formula, symmetry, case, functional, remark, result
antipolar Pbca phase of ZrO2 with 6.25% cation-site Ga and 3.12% anion-site F substitution, -, "fully relaxed, single Zr30Ga2O62F2 SQS", r²SCAN+rVV10, -, cell volume normalized per cation site 33.43 Å3
gaseous W(tBu)Cl5, -, name: (tert-butyl)pentachlorotungsten, B2GP-PLYP-D3(BJ)//ωB97X-D3(BJ), not checked against measurements, vertical IE 9.30 eV; adiabatic ionization potential with rearrangement of the cation 6.97 eV; EA_v 3.19 eV; EA (adiabatic) 3.51 eV; vertical electron detachment energy of the anion 3.66 eV
[WO2(OH)(H2O)3]⁺(aq), -, "singlet state, distorted octahedral geometry", ωB97M-V/SMD//B3LYP-D4 with no outer waters, -, smallest Wiberg bond order between W and an oxo ligand 1.73; maximum tungsten–oxo bond order (Wiberg) 1.74; Wiberg index for the tungsten–hydroxide bond 0.89; lowest W–O(H2O) WBI 0.25; max. WBI(W–OH2) 0.34
reaction Mo((CH3)3CN)2(HN(CH3)2)(NH)* → Mo((CH3)3CN)2(NH)* + HN(CH3)2* on Mo/N-terminated β-Mo2N(001), -, -, rev-vdW-DF2, this method missed its lab check, barrier height from the adsorbed reactant to the transition state 0.29 eV
a-Al2O3 slab with 7.2 surface OH per nm², -, "reaction MoF6 → MoF5* + F* at a full inhibitor layer of ethanol (bound by EtOH + OH* → C2H5O* + H2O; 5.4 per nm²), A = 1.11 nm², P = 10 Pa", transition-state theory on optB88-vdW//r²SCAN+rVV10, "not checked against measurements; one patch of a glass that a learned potential made; the product can fall back, so it assumes a further step that takes 1 s; the slab has a lower form; with estimated vibrations", "log10(r_net / s⁻¹) per site at 250 °C, competing reactions neglected -12.6; log10(r_net / s⁻¹) per site at 400 °C, competing reactions neglected -12.6; log10(r_net / s⁻¹) per site at 550 °C, competing reactions neglected -12.6"
bare NiAl(110), -, "O atom (bonded to 2 Al and Ni of the surface) of reacted N2O (split into N2 (on Ni) and O (on Al and Ni)), coverage 1.08 per nm²", RPBE ΔSCF on r²SCAN+rVV10 geometries, not checked against measurements; other products may be lower, "chemical shift of the oxygen 1s binding energy relative to oxygen bonded to nitrogen in N2O vapour, corrected by adding the work function of the adsorbate-free surface -7.22 eV"
amorphous 1:1:2 indium-gallium-zinc oxide, -, "O atom (bonded to 2 In and 2 Zn at 2.04 to 2.17 Å), sample 1, generated by quenching, no defect introduced", LAK on r²SCAN geometries, such values missed their lab check; a learned potential made the glass, ¹⁷O quadrupole coupling constant (C_Q) -3.77 MHz
Al, Fm-3m, "free-standing 2.11 nm diameter [100] nanowire, 88 atoms per repeat", RPBE on rescaled r²SCAN geometries, -, DOS at E_F 0.376 states/(eV atom)
clean (0001) surface of ruthenium, -, "reaction Ru(tmm)(CO)3 → Ru(tmm)(CO)3* (between the inhibitors; Ru(tmm)(CO)3 = tricarbonyl(trimethylenemethane)ruthenium) at a full inhibitor layer of benzaldehyde (bound by benzaldehyde → C7H5O* + ½ H2; 2.5 per nm²), less one molecule per cell,, A = 1.57 nm², P = 10 Pa", transition-state theory on rev-vdW-DF2//r²SCAN+rVV10, "not checked against measurements; from a constrained structure, not a true saddle; the inhibitors move aside, over an unknown barrier; the top may be a constrained point on the way into the layer; with estimated vibrations", log10 of the rate constant from the adsorbed state in s⁻¹ at 250 °C 6.7
gaseous NbBr2⁺, -, "triplet, cation of: niobium dibromide", ωB97X-D3(BJ), -, Hirshfeld charge on Nb 0.90 e; charge on each bromine atom by Hirshfeld partitioning 0.05 e; Hirshfeld spin population on the Nb atom 1.96; Hirshfeld spin population per Br atom 0.02
amorphous Al2O3/amorphous InGaZn4O7 heterostructure, -, Zn atom (bonded to 3 O at 1.97 to 2.09 Å and 1 C at 2.04 Å; bonded to the added C; 3.8 Å into the amorphous InGaZn4O7 from the interface) at C on O's site with added H (charge 0; spin moment 1 μB; 1.4 Å into the amorphous InGaZn4O7 from the interface) in a stack, r²SCAN ΔSCF on HSE06 geometries, atoms' shifts narrowly missed their lab check; one small model of the interface; the mean of any spin-split line; includes a wider rearrangement of the stack; a lower structure may be missing, Zn 2p CLS vs. mean BE inside defect-free a-InGaZn4O7 -0.14 eV
gas-phase reaction Cu(acac)(PMe3) → Cu(acac) + PMe3, -, acac: acetylacetonato, a collision-limit estimate on ωB97M-V//PBE0-D3(BJ), not checked against measurements, log₁₀ of the upper-bound high-pressure-limit rate coefficient in s⁻¹ at 200 °C -0.7; log₁₀ of the upper-bound high-pressure-limit rate coefficient in s⁻¹ at 300 °C 2.6; log₁₀ of the upper-bound high-pressure-limit rate coefficient in s⁻¹ at 400 °C 4.8
proton bound to O at the 180° domain wall on (100) in tetragonal BaTiO3, -, "pseudomorphic to SrTiO3, q = +1, defect coordinates (0.5, 0, 0.5) referred to the non-polar parent structure, defect coverage of one per 65 Å² of wall", HSE06 on r²SCAN+rVV10 geometries, "not checked against measurements; uncorrected for its images' field, which can attract the wall", defect-to-DW binding energy (positive means attraction) 0.010 eV; absolute energy difference between the two domains 0.001 eV
wurtzite gallium nitride, "P63mc, No. 186", "Pt_i center, minimum-energy configuration at every charge state", r2SCAN, not checked against measurements, "ΔV_rel (q = +2, E_F = E_V) 23.7 Å3; relaxation volume of the defect with charge +2, electron chemical potential at the CBM 35.1 Å3; rate of change of the formation energy with equibiaxial tensile strain in (001), charge +2, Fermi level at the top of the valence band -451 meV/%; rate of change of the formation energy with uniaxial-stress tensile strain along [100], q = +2, Fermi energy at the valence band edge, lowest value over orientations -155 meV/%; strain coefficient of the formation energy (tension positive) for uniaxial loading along [100] with free lateral relaxation, most positive over orientations, charge +2, Fermi level at E_V -147 meV/%"
CFO adsorbed on the Mo (110) facet, -, -, r²SCAN+rVV10//rev-vdW-DF2, the same calculation in rev-vdW-DF2 missed its lab check, ΔE_f [H2O(g)/CH4(g)/HF(g)/H2(g) reference] 0.83 eV
amorphous 2:1:2 indium-gallium-zinc oxide, -, "O atom (bonded to 3 In and 1 Zn; 2.66 Å from the defect) at an O vacancy (charge 0; the missing O was bonded to 3 In and 1 Ga; nearest metals Ga at 1.6 Å, In at 1.9 Å, In at 2.4 Å, In at 2.4 Å and Ga at 3.5 Å)", r2SCAN, such values missed their lab check; a learned potential made the glass, ¹⁷O quadrupole coupling constant (C_Q) -1.87 MHz; η (EFG) 0.66
gaseous Si(SiH3), -, name: (silyl)silicon, binary-encounter-Bethe (BEB) theory on Hartree-Fock orbitals with an ωB97M-V threshold, not checked against measurements, maximum total electron-impact ionization cross section 8.96 Å²; E(σ_max) for electron-impact ionization 52 eV
Σ21 (541)[-111] symmetric tilt grain boundary in bcc Nb, -, -, RPBE, the same calculation in r2SCAN missed its lab check; may depend on the cell's size, grain boundary energy 0.894 J m⁻²
a-SiO2 slab with 4.1 surface OH per nm², -, "reaction O-[C2H6ClSi]* + MoCl5 → O-MoCl4* + [C2H6ClSi]Cl at a full inhibitor layer of dichlorodimethylsilane (bound by SiMe2Cl2 + H* → SiC2H6Cl* + HCl; 2.8 per nm²), less one molecule per cell,, 1.45 nm² supercell", r²SCAN+rVV10, "not checked against measurements; from a constrained structure, not a true saddle; one patch of a glass that a learned potential made; the slab has a lower form; the true top may be higher", ΔE‡ relative to the separated reactants 0.59 eV; activation barrier relative to the adsorbed state 1.26 eV
low-density non-crystalline InGaZnO4 (mass density 5.53 g/cm³), -, "Zn atom (bonded to 5 O; 3.97 Å from the defect) at interstitial H (charge -1; as H on metal; nearest metals In at 1.9 Å, In at 2.3 Å, Ga at 3.2 Å, In at 3.2 Å and In at 3.3 Å)", r2SCAN, "not checked against measurements; a learned potential made the glass; usually not the lowest form at this charge; without the cell's charged background, about 0.2 eV higher per unit of positive charge; with the core hole its sign may differ", "Zn 1s XPS binding energy shift (initial-state approximation) referenced to the mean of all Zn sites in the defect-free film -0.24 eV; Zn 1s binding energy shift in the initial-state approximation, relative to the same atom without the defect -0.01 eV"
Si2=N• dangling bond near the Si3N4/polar GaN interfaces, -, "2.4 Å into the amorphous Si3N4 from interface 2, the N face, (000-1), of GaN against Si3N4, total charge 0, reaction: N• + H2 → N-H + H", r2SCAN, "one path at one site in one model; the released atom ends up bonded, not free; not checked against measurements", initial-state energy relative to the isolated neutral dangling bond and gas-phase H2 0.36 eV; energy at the top of the minimum-energy path relative to the unreacted neutral dangling bond and isolated H2 1.27 eV; energy of the separated products relative to the separated reactants 0.57 eV
"H transfer to the surface, AlH3(N(CH3)3)* → AlH2(N(CH3)3)* + H*, on Al-terminated RuAl(100)", -, -, r²SCAN+rVV10//rev-vdW-DF2, this method puts whole depositions too far uphill, reaction energy with each species adsorbed separately 0.79 eV
NH2/NH-terminated β-Si3N4(0001) with 6.0 NH2 nm⁻² and 6.0 NH nm⁻², -, "Cl atom (in Cl2H2NZr; bonded to Zr; accepting an H bond from N; Cl-Zr 2.56 Å) of the adsorbed product of the step N-ZrCl3* + NH3 → N-ZrCl2(NH2)* + HCl (earlier: ZrCl4 binds at N-H and loses Cl as HCl), at a coverage of 0.67/nm²", r²SCAN+rVV10, the product may have lower forms, H-to-acceptor distance in the hydrogen bond received from nitrogen 2.37 Å; vertical distance above the highest heavy atom of the adsorbate-free surface 2.5 Å
aqueous H2SO5 oxidation of the Si-C bond in a SiF3-CH3 cluster representing low-k SiCOH, -, "microsolvated by 3 additional waters, 1 M etchant with its components preassociated, oxidation via a stepwise route", ωB97M-V/SMD//B3LYP-D4, this method missed its lab check, electronic energy of the entrance-channel complex relative to the separated-reactant asymptote -16.4 kJ/mol; electronic energy of TS1 (Si–O bond formation and H transfer) relative to the separated reactants 21.3 kJ/mol; electronic energy ΔE of the addition intermediate referenced to the free reactants 13.2 kJ/mol; relative electronic energy of the product complex (separated reactants set to zero) -364.2 kJ/mol
"bare CoSi2(111), ending in a Si-Co-Si trilayer", -, "surface Si atom (bonded to 2 Co, and to 2 Cl and Ta of the adsorbate; 0.9 Å above the adsorbate-free surface's top heavy atom) beside reacted TaCl5 (split into Cl3Ta (on Co and Si), Cl (on Si) and Cl (on Co and Si)), coverage 0.91 per nm²", r²SCAN ΔSCF on r²SCAN+rVV10 geometries, "its lab check passed, but had no case like this; other products may be lower", Fermi-referenced Si 2p3/2 XPS binding energy calibrated to a single measured peak 100.19 eV; Si 2p3/2 BE shift from the substrate signal 0.80 eV; initial-state contribution to the substrate-referenced silicon 2p3/2 binding-energy shift 0.74 eV; core-hole screening contribution to the Si 2p3/2 BE shift relative to the substrate signal 0.06 eV
reactant complex of the gas-phase reaction HfCpCl3 + Si(NH2)4 → Hf(NH2)CpCl2 + SiCl(NH2)3, -, singlet; second reactant: a molecular model of an amino group; surface modeled: silicon nitride, PBE0-D3(BJ)//ωB97X-D3(BJ), not checked against measurements, enthalpy relative to the separated reactants at 298 K -123.0 kJ/mol
Ti2N, P42/mnm, "dissolved Ni, rich limits set by the pure elements or spontaneous vacancies, ignoring other compounds", r2SCAN, not checked against measurements, "equilibrium interstitial diffusion activation energy Q in the Ti-rich limit, measured from its lowest-energy site 1.20 eV; equilibrium interstitial diffusion activation energy Q in the N-rich limit, measured from its lowest-energy site 2.60 eV"
substitutional F_O defect at the (100) 180° domain wall of Pca2_1 HfO2, -, "with the tetragonal pattern reversed and the polar layers in register, charge +1, defect at (0.25, 0.75, 0.25) of the non-polar parent's cell, 3-fold O site, one defect per 51 Å² of wall, wall moving with oxygen crossing the cation plane", HSE06 on r²SCAN+rVV10 geometries, not checked against measurements, "domain-wall motion barrier without the defect, for the same wall area 0.097 eV"
diamond-cubic Ge, Fd-3m, "C on Ge's site next to interstitial F, in its lowest form at each charge", r2SCAN, -, "ΔV_rel (q = +1, E_F = E_V) -9.2 Å3; relaxation volume of the defect with charge +1, electron chemical potential at the CBM -1.7 Å3; minimum dE_f/dε over defect orientations for biaxial tensile strain in the (001) plane, q = +1, E_F at the VBM 31 meV/%; (dE_f/dε_∥)_max over orientations, (001) biaxial strain, tension positive, q = +1, E_F = E_VBM 65 meV/%; rate of change of the formation energy with uniaxial-stress tensile strain along [110], q = +1, Fermi energy at the valence band edge, lowest value over orientations -25 meV/%; strain coefficient of the formation energy (tension positive) for uniaxial loading along [110] with free lateral relaxation, most positive over orientations, charge +1, Fermi level at E_V 65 meV/%"
"near-interfacial V_O in an amorphous ZrO2/Al2O3 bilayer, both layers amorphous", -, "5.2 Å into the amorphous Al2O3 from interface 1, total charge +1, reaction: H in the O vacancy → the vacancy + H on a nearby anion", r²SCAN + harmonic transition-state theory, one path at one site in one model; only H's modes are counted; no tunnelling; not checked against measurements, factor by which the forward reaction is faster with hydrogen than with deuterium at 125 °C 1.8; factor by which the forward reaction is faster with hydrogen than with deuterium at 400 °C 1.6; reverse H/D kinetic isotope effect at 125 °C 4.0; reverse H/D kinetic isotope effect at 400 °C 2.4
N on S's site beside N on S's site in the same plane in free-standing monolayer 2H-WS2, -, -, HSE06, "such sites, shapes and spins missed their lab check", "μ_spin, net, at charge +1 1 μB; μ_spin, net, at charge 0 0.0 μB; μ_spin, net, at charge -1 1 μB; μ_spin, net, at charge -2 0.0 μB"
amorphous Ga-Zn oxide (Ga:Zn = 1:1), -, "O atom (bonded to 2 Ga and 2 Zn at 1.90 to 2.35 Å), defect-free, quenched sample 1", LAK on r²SCAN geometries, such values missed their lab check; a learned potential made the glass, ¹⁷O quadrupole coupling constant (C_Q) -3.70 MHz